Y10In3Sn3 (space group P-62m), Bi substituting for Sn, 1 in 6 by DFT-r2SCAN => unit cell dimension a 8.974 Å, cell parameter along the c axis 6.690 Å, mean dopant–neighbour distance over the 11 closest atoms 3.427 Å, relative change in volume per atom 0.141 %